Calculated properties

HISS predicts that a vacancy of O next to a vacancy of O in α-Al2O3 (R-3c) (net spin 1 μB at charge -1 and 0 μB at charge -2) (remark: this method missed its lab check) has a charge-state transition level (-2/-1) referenced to the VBM of 8.26 eV and a charge-state transition level (-2/-1) under the CBM of 1.18 eV. r²SCAN on r²SCAN+rVV10 geometries gives a surface F atom (bonded to Hf; 1.7 Å below the adsorbate-free surface's top heavy atom) beside intact adsorbed CO2 on a-HfO2 with F coverage of 6.7 nm⁻² (adsorbed at an areal density of 0.84/nm²) (remark: one small patch, and a learned potential made the glass; the surface is metastable, as it has a lower form; a bond of the surface opens) a ground-state partial charge on F from Bader analysis of -0.75 e and a Bader charge of F with the core hole (hole charge included) of 0.02 e. TASK on r²SCAN+rVV10 geometries predicts that a polar Pca2_1 HfO2(001) slab between the Ti faces of two TiN(111) electrodes shorted together (8 cation planes thick, rock-salt TiN strained to fit the film, abrupt single-domain model, polarization counted from cubic fluorite, with 1/2 F added for each outermost cation at its top interface, polarized toward the top interface) (remark: the same calculation in HSE06 missed its lab check) has a φBn at the interface where P points from the electrode into the film of 1.44 eV, an electron Schottky barrier height with polarization pointing toward the interface of 1.08 eV, a hole injection barrier at the electrode from which the polarization points away of 4.38 eV and a hole barrier Φh at the interface with positive bound polarization charge of 4.74 eV. HSE06 gives B_Al–H_i in w-AlN (overall spin moment 0 μB when the defect charge is +1, 1 μB when it is 0) (remark: one charge is never the lowest (negative U)) a mass-weighted displacement ΔQ between charge states +1 and 0 of 1.17 amu^½ Å and a largest atomic displacement between the +1 and 0 charge states of 0.18 Å.